Computed values

the RPA on formation and cohesion (on r2SCAN's orbitals) predicts that Al2SeS2 [Cc, monoclinic] has an ACFDT-RPA formation energy of -1.25 eV/atom and an atomisation energy per atom within the random phase approximation (RPA) of 4.10 eV/atom.

the RPA on formation and cohesion (on r2SCAN's orbitals) predicts that Ba2ZnTeO6 [Fm-3m, cubic] has an ACFDT-RPA formation energy of -2.28 eV/atom and an atomisation energy per atom within the random phase approximation (RPA) of 4.44 eV/atom.

the RPA on formation and cohesion (on r2SCAN's orbitals) predicts that dolomite-type CaSn(BO3)2 (remark: from white Sn) has an ACFDT-RPA formation energy of -2.68 eV/atom.

the RPA on formation and cohesion (on r2SCAN's orbitals) gives Ba2SiSe3S [P21] an ACFDT-RPA formation energy of -1.76 eV/atom and an atomisation energy per atom within the random phase approximation (RPA) of 4.32 eV/atom.

When As2S5 (phase not stated) is measured, the formation enthalpy is -35 kcal/mol (298 K). the RPA on formation and cohesion (on r2SCAN's orbitals) predicts that As2S5 (arsenic(V) sulfide) [Fdd2, orthorhombic] (remark: from grey As) has an ACFDT-RPA formation energy of -0.07 eV/atom.

the RPA on formation and cohesion (on r2SCAN's orbitals) gives ordered Ba0.8Sr0.2O [R-3m, rhombohedral] an ACFDT-RPA formation energy of -2.83 eV/atom and an atomisation energy per atom within the random phase approximation (RPA) of 4.93 eV/atom.

the RPA on formation and cohesion (on r2SCAN's orbitals) predicts that HfSi2 (hafnium disilicide) [P6422, hexagonal] has an ACFDT-RPA formation energy of -0.40 eV/atom and an atomisation energy per atom within the random phase approximation (RPA) of 5.49 eV/atom.

the RPA on formation and cohesion (on r2SCAN's orbitals) gives CaPt2B [P6222, hexagonal] an ACFDT-RPA formation energy of -0.77 eV/atom and an atomisation energy per atom within the random phase approximation (RPA) of 5.34 eV/atom.